the indium dopant replacing silicon at site 1 of atomic plane 3 (coordinated by 4 Si) at the interface between silicon and amorphous Ti0.33Si0.67, sample 4 was studied in a tunnelling model on HSE06 + spin-orbit coupling, where its log base 10 of the area-specific contact resistance in Ω cm² equals -9.21.
Within a tunnelling model on r2SCAN (VASP, relaxed), wide sample 3 of the Se-doped a-Ti0.50(Si,Ge)0.50/Si0.5Ge0.5 junction (dopant in place of Ge at film site 10, 6 Ti + 1 Ge coordination) is found to have a log base 10 of the area-specific contact resistance in Ω cm² of -8.97.
Within a tunnelling model on r2SCAN (VASP, relaxed), substitutional P on Si site 2 (2 Ge and 2 Si neighbors) in layer 3 of the a-Ti0.50(Si,Ge)0.50/Si0.5Ge0.5 interface (sample 12) is found to have a log base 10 of the area-specific contact resistance in Ω cm² of -9.44.
Within a tunnelling model on r2SCAN (VASP, relaxed), the Al-for-Si substitution at plane 2, site 3 (4-fold coordinated by Si) in wide sample 6 of the a-Ti0.50Si0.50-on-Si contact is found to have a log base 10 of the area-specific contact resistance in Ω cm² of -9.10.
Within a tunnelling model on r2SCAN (VASP, relaxed, force limit: 0.01), B for Si in the film (site 11, with 7 Ti and 2 Si as neighbours) at a contact of amorphous Ti0.50Si0.50 on Si, sample 8 is found to have a log base 10 of the area-specific contact resistance in Ω cm² of -8.84.
Within a tunnelling model on HSE06 + spin-orbit coupling, B for Si in plane 1 (site 1, with 1 Ti, 1 Ge and 3 Si as neighbours) at a contact of amorphous Ti0.50(Si,Ge)0.50 on Si0.5Ge0.5, sample 18 is found to have a log base 10 of the area-specific contact resistance in Ω cm² of -9.00.
Within a tunnelling model on HSE06 + spin-orbit coupling, P for Si in plane 1 (site 1, with 2 Pt and 2 Si as neighbours) at a contact of amorphous Pt0.50Si0.50 on Si, sample 2 is found to have a log base 10 of the area-specific contact resistance in Ω cm² of -8.55.
Within a tunnelling model on r2SCAN (VASP, relaxed), the Ga-doped a-Ti0.50Ge0.50/Ge contact (sample 1, dopant on Ge site 11 in the film, coordination 8 Ti + 1 Ge) is found to have a log base 10 of the area-specific contact resistance in Ω cm² of -9.09.
Ga for Si in plane 1 (site 3, with 2 Ti and 4 Si as neighbours) at a contact of amorphous Ti0.33Si0.67 on Si, sample 2 was studied in a tunnelling model on r2SCAN (VASP, relaxed, force limit: 0.01), where its log base 10 of the area-specific contact resistance in Ω cm² equals -9.07.
Within a tunnelling model on r2SCAN (VASP, relaxed, spin orbit: False), the In-doped a-Ni0.50(Si,Ge)0.50/Si0.5Ge0.5 interface (sample 4, dopant on Si site 4 in layer 2, coordination 1 Ni + 2 Ge + 2 Si) is found to have a log base 10 of the area-specific contact resistance in Ω cm² of -9.15.
Within a tunnelling model on HSE06 + spin-orbit coupling, Sb for Ge in plane 4 (site 5, with 3 Ge and 1 Si as neighbours) at a contact of amorphous Ti0.50(Si,Ge)0.50 on Si0.5Ge0.5, wide sample 6 is found to have a log base 10 of the area-specific contact resistance in Ω cm² of -9.16.
substitutional As on Si site 1 (1 Ge and 3 Si neighbors) in layer 5 of the a-Ti0.33(Si,Ge)0.67/Si0.5Ge0.5 interface (sample 4) was studied in a tunnelling model on r2SCAN (our DFT code, unrelaxed), where its log base 10 of the area-specific contact resistance in Ω cm² equals -9.55.
the in-film P-on-Si substitution with 7 Ti and 1 Si neighbours at the a-Ti0.50Si0.50-on-Si contact (site 12, wide sample 1) was studied in a tunnelling model on r2SCAN (our DFT code, unrelaxed), where its log base 10 of the area-specific contact resistance in Ω cm² equals -9.36.
the antimony dopant replacing silicon at site 3 of atomic plane 3 (coordinated by 4 Si) at the interface between silicon and amorphous Ni0.50Si0.50, sample 4 was studied in a tunnelling model on r2SCAN (our DFT code, on VASP's structure), where its log base 10 of the area-specific contact resistance in Ω cm² equals -9.39.
Within a tunnelling model on r2SCAN (VASP, relaxed), the Se-doped a-Ni0.50Si0.50/Si contact (sample 3, dopant on Si site 10 in the film, coordination 7 Ni + 2 Si) is found to have a log base 10 of the area-specific contact resistance in Ω cm² of -8.88.
S for Ge in the film (site 2, with 2 Ni and 3 Ge as neighbours) at a contact of amorphous Ni0.50Ge0.50 on Ge, sample 3 was studied in a tunnelling model on HSE06 + spin-orbit coupling, where its log base 10 of the area-specific contact resistance in Ω cm² equals -9.15.
Within a tunnelling model on r2SCAN (VASP, relaxed, force limit: 0.01), substitutional Ga on Si site 1 (1 Ge and 3 Si neighbors) in layer 2 of the a-Ti0.62(Si,Ge)0.38/Si0.5Ge0.5 interface (sample 3) is found to have a log base 10 of the area-specific contact resistance in Ω cm² of -9.15.
Within a tunnelling model on r2SCAN (our DFT code, on VASP's structure), Al for Si in plane 5 (site 1, with 1 Ge and 3 Si as neighbours) at a contact of amorphous Ti0.33(Si,Ge)0.67 on Si0.5Ge0.5, sample 4 is found to have a log base 10 of the area-specific contact resistance in Ω cm² of -9.43.